Q: What does PBEsol+D3(BJ) give for indium gallium antimonide (InGa3Sb4) [P3m1] (-1.5% isotropic strain within the (0001) plane)?
A: The strain energy per atom is 5.230 meV per atom and the mean biaxial stress (tension positive) is -1.796 GPa.

Q: What does GW (G₀W₀@PBE) give for cadmium zinc sulfide (CdZnS2) [P3m1]?
A: The calculated minimum direct band gap is 2.416 eV.